DFT results

| Formula | Space group | System | Functional | Electron effective mass [m_e] |
|---|---|---|---|---|
| CdF8Mg3 | Cmmm, no. 65 | -1.5% biaxial strain in the (100) plane | DFT (r2SCAN) | 0.58 |